When Pb2HfSnO6 (P4/mmm, No. 123) is calculated with PBE, the energy of formation is -1.96 eV/atom.